r2SCAN+U+rVV10 run on (VO)2(SeO3)2·5H2O in C2/c finished: electron mass (at 26° from the normal to the ab plane) = 8.8 m_e
r²SCAN run on Nb4VRu5 in P4/mmm finished: mean Bader basin volume (Nb) = 13.4 Å³, mean Bader basin volume (V) = 9.1 Å³, mean Bader basin volume (Ru) = 18.1 Å³
r2SCAN+rVV10 run on Tm₆FeSb₂ in P-62m (remark: 4f moments left out) finished: log moment slope with log volume = 1.16, hydrostatic bulk modulus = 68.5 GPa
r²SCAN run on K2SnCl2F4 in I4/mmm finished: electrons per atom (filled shells, Cl 3p) = 5.5, band centre from the valence band top (filled shells, Cl 3p) = -0.40 eV, electrons per atom (filled shells, F 2p) = 5.7, band centre from the valence band top (filled shells, F 2p) = -2.00 eV
r²SCAN run on Ba₂Pd₆AlGe in C2/m finished: interband ε2 (0.5 eV) = 34, interband ε2 (0.75 eV) = 29, interband ε2 (1 eV) = 19, interband ε2 (1.25 eV) = 18, interband ε2 (1.5 eV) = 19, interband ε2 (2 eV) = 17
r2SCAN with spin–orbit coupling run on C₁₂H₈CaN₂O₆ in P2₁/c finished: valence spin splitting = 0.00 meV, valence spin splitting coefficient α = 0.00 eV Å, conduction spin splitting = 0.00 meV, conduction spin splitting coefficient α = 0.00 eV Å
r²SCAN run on BaLa₅In₄ in P4/mmm finished: plasma frequency = 2.28 eV, rms Fermi velocity = 3.32 ×10⁵ m/s, resistivity times mean free path = 38.2 ×10⁻¹⁶ Ω m², lowest plasma frequency = 0.96 eV, highest plasma frequency = 2.70 eV, resistivity times mean free path along best axis = 27.7 ×10⁻¹⁶ Ω m²
r²SCAN run on KBOF₂ in P2₁/c finished: formation energy = -3.0 eV per atom